Computed values

[PBEsol+D3(BJ)] hexagonal lithium barium phosphide (LiBaP) (space group P63/mmc), neutral interstitial fluorine (F_i), supercell of 24 atoms (remark: doubtful: the moment doesn't fit the electron count, so bands are partly filled on this k-mesh): net spin magnetization integrated over the cell = 0.614 μB, largest local magnetic moment (spin contribution) = 0.090 μB
[r²SCAN] monoclinic calcium gallium oxide (CaGa4O7) (space group C2/c), zinc substituting for gallium (Zn_Ga) (site 2 of 2), 1 of 8 replaced: unit-cell edge length a = 13.15 Å, b lattice parameter = 9.121 Å, lattice parameter c = 5.652 Å, doped-site bond distance d_avg, averaged over the 4 nearest neighbours = 1.907 Å, per-atom volume change ΔV/V0 = 0.859 %